DFT results

1. Sr2ZnPBi (space group P21/m), (010) surface, 4.5 Å film: HISS+SOC electron affinity (EA) 2.71 eV
2. orthorhombic Cs1 Ga1 H4 (space group Pnma), (100) surface, 9.9 Å film: GGA-PBEsol electron affinity (EA) 1.57 eV
3. orthorhombic Ag1 S1 Sb1 (space group Pnma), (100) surface, 12.3 Å film: HSE12s+SOC electron affinity (EA) 4.21 eV
4. trigonal Ag1 Cl3 Mg1 (space group P-31m), (10-10) surface, 11.4 Å film: N12 electron affinity (EA) 3.93 eV
5. trigonal Cd1 Hg2 S4 Zn1 (space group P3m1), (11-20) surface, 10.1 Å film: GGA-PBEsol electron affinity (EA) 4.63 eV
6. NaBa2O6I (space group Fm-3m), (110) surface, 8.8 Å film: HSE electron affinity (EA) 2.75 eV
7. orthorhombic Ca1 O3 (space group Aea2), (100) surface, 11.3 Å film: r2SCAN+D4 electron affinity (EA) 1.96 eV
8. trigonal Cs2 F6 Pb1 (space group P-3m1), (10-10) surface, 11.1 Å film: r²SCAN electron affinity (EA) 3.26 eV
9. monoclinic Cd2 Hg3 S1 Te4 (space group Cm), (010) surface, 9.0 Å film: HSE electron affinity (EA) 3.99 eV
10. As2 Si1 Sr1, thin (110)-oriented layer, about 10 Å thick (on the ordered crystal's own axes), with P for the outermost As: HLE16 electron affinity (EA) 3.65 eV
11. tetragonal ordered Si<sub>0.5</sub>Sn<sub>0.5</sub> (space group P4<sub>3</sub>22), (001) surface, 8.9 Å film, hydrogen-capped: LAK electron affinity (EA) 3.40 eV
12. trigonal Pb3 S2 Se4 Sn3 (space group P-3m1), (10-10) surface, 10.9 Å film: vdW-DF3-opt1 electron affinity (EA) 4.33 eV
13. orthorhombic Cd2 Hg1 S2 Te1 (space group Imm2), (010) surface, 12.9 Å film: LDA electron affinity (EA) 4.84 eV
14. monoclinic Hf2 S4 Te2 Zr1 (space group C2/m), two-dimensional structure, 2 layers: r2SCAN+D3(BJ) electron affinity (EA) 5.00 eV
15. monoclinic As1 In3 N1 Sb1 (space group Cm), (010) surface, 4.1 Å film: r2SCAN+SOC electron affinity (EA) 3.54 eV
16. AcTlSe2 (space group R-3m), (11-20) surface, 13.5 Å film: GGA-PBEsol electron affinity (EA) 2.54 eV
17. tetragonal F1 Ga1 Mo1 O4 (space group P4/nmm), (100) surface, 16.9 Å film: GGA-PBEsol electron affinity (EA) 5.00 eV
18. tetragonal In1 P1 (space group P4<sub>2</sub>/mnm), (001) surface, 14.6 Å film: WC electron affinity (EA) 4.37 eV; vs experimental value: In1 P1 (cubic, F-43m): electron affinity 4.4 eV
19. trigonal Al1 F6 Li1 Rb2 (space group P-3m1), (11-20) surface, 5.9 Å film: HLE16 electron affinity (EA) 1.69 eV
20. Al4N2PAs (space group P3m1), (11-20) surface, 7.0 Å film: HSE electron affinity (EA) 3.28 eV
21. monoclinic Al1 Nb1 O7 Sc2 (space group Cm), (010) surface, 13.3 Å film: r²SCAN electron affinity (EA) 2.36 eV
22. tetragonal As2 Ga2 In3 Sb3 (space group I-4m2), (100) surface, 8.7 Å film: optB88-vdW electron affinity (EA) 4.28 eV
23. monoclinic B1 La1 S3 (space group P2<sub>1</sub>/m), (100) surface, 5.0 Å film: LDA electron affinity (EA) 4.12 eV
24. rhombohedral Bi2 Mg3 (space group R-3c), (0001) surface, 8.6 Å film: r²SCAN electron affinity (EA) 3.35 eV
25. monoclinic F3 Nb2 O2 (space group C2/c), (001) surface, 10.7 Å film: SOGGA electron affinity (EA) 3.86 eV
26. InGa2AlO6 (space group C2/c), (100) surface, 9.3 Å film: GGA-PBEsol electron affinity (EA) 4.82 eV
27. tetragonal Pb1 S5 Sn4 (space group I4), (100) surface, 18.3 Å film: HISS electron affinity (EA) 3.26 eV
28. rhombohedral Mg1 S4 Te1 Zn4 (space group R3m), (11-20) surface, 7.9 Å film: GGA-PBEsol electron affinity (EA) 3.47 eV
29. monoclinic Cl4 Mg1 Tl2 (space group C2/m), (110) surface, 10.8 Å film: GGA-PBEsol electron affinity (EA) 2.64 eV
30. monoclinic Ag1 Mn1 O2 (space group C2/m), (100) surface, 10.7 Å film: r2SCAN+rVV10 (remark: not the ground state) electron affinity (EA) 4.30 eV
31. Cs2PbCl2At2 (space group I4/mmm), (100) surface, 14.1 Å film: r²SCAN electron affinity (EA) 2.59 eV
32. trigonal Al2 Ge2 Yb1 (space group P-3m1), (0001) surface, 13.5 Å film: r²SCAN (remark: 4f levels left out) electron affinity (EA) 4.10 eV